We ran GW (G0W0 from PBEsol) on AuPt (P-6m2) and found that its electronic density of states near the Fermi level (within about 0.2 eV) is 1.291 states/eV per atom and its ⟨v_F⟩ is 3.113 10⁵ m/s.
When AgSn2Te3 (Immm) (+3% uniaxial strain along [010]) is calculated with HSE03, the electronic density of states near the Fermi level (within about 0.2 eV) is 0.373 states/eV per atom, the energy relative to the unstrained structure is 6.169 meV atom⁻¹ and the axial stress under uniaxial loading (tensile positive) is 2.214 GPa.
When ZrWN (Imma) is calculated with r2SCAN+SOC, the electronic density of states near the Fermi level (within about 0.2 eV) is 0.407 states/eV per atom.
When In4NAs3 (Amm2) (-2.25% biaxial strain in the (001) plane, other dimensions held) is calculated with LDA, the electronic density of states near the Fermi level (within about 0.2 eV) is 0.160 states/eV per atom.
When Hf3SSe2Te3 (P3m1) (under biaxial strain of -4.5% in the (0001) plane) is calculated with rev-vdW-DF2, the electronic density of states near the Fermi level (within about 0.2 eV) is 0.271 states/eV per atom.
When CuAlTe2 (R-3m) is calculated with LDA (VWN), the electronic density of states near the Fermi level (within about 0.2 eV) is 0.477 states/eV per atom and the ⟨v_F⟩ is 5.926 10⁵ m/s.
We ran TM on MnNi7 (Fm-3m) ((001) plane strained biaxially by -2.25%, remaining dimensions unchanged) and found that its electronic density of states near the Fermi level (within about 0.2 eV) is 1.016 states/eV per atom, its degree of spin polarisation around E_F is -59.16 % and its maximum local spin moment is 3.237 μB.
When Ta2V2WCr (P4mm) is calculated with PBEsol+SOC, the electronic density of states near the Fermi level (within about 0.2 eV) is 1.127 states/eV per atom.
When Co5Al4Ge (P4/mmm) (-0.5% uniaxial strain parallel to [001]) is calculated with r2SCAN+rVV10, the electronic density of states near the Fermi level (within about 0.2 eV) is 0.362 states/eV per atom, the degree of spin polarisation around E_F is 54.41 % and the maximum local spin moment is 0.778 μB.
When Ti4InO2S (P-6m2) is calculated with r2SCAN+rVV10 (remark: doubtful: the average over energy may be far from the value at the Fermi level itself, and can even change the other way), the electronic density of states near the Fermi level (within about 0.2 eV) is 0.640 states/eV per atom.
When Nb3In (Pm-3n) (-1% biaxial strain in the (110) plane) is calculated with HSE06, the electronic density of states near the Fermi level (within about 0.2 eV) is 1.099 states/eV per atom, the energy relative to the unstrained structure is -1.567 meV atom⁻¹ and the average in-plane normal stress (+ tensile, − compressive) is 0.043 GPa.
When Ti2TaVC4 (R-3m) is calculated with LDA, the electronic density of states near the Fermi level (within about 0.2 eV) is 0.344 states/eV per atom.